DFT results

compound	case	functional	remark	result
HF* → F* + H* on Si-terminated Mo3Si(110) with 17.7 F/nm² preadsorbed	1.35 nm² of surface per periodic cell	RPBE//rev-vdW-DF2	not checked against measurements; the surface itself rearranges; the layer rearranges into a higher form than its reference, and a lower one may exist	ΔE_rxn (species adsorbed separately) 0.71 eV
ZrN(100) + 4.8 S/nm² (adsorbed on the bare surface)	reaction H2S(g) → S(surface) + H2(g), simulation cell with a 0.84 nm² cross-section parallel to the surface	RPBE//r2SCAN+rVV10	not checked against measurements; a rebuilt layer, which a real surface needn't reach	coverage-averaged reaction energy, 0 → this coverage -1.07 eV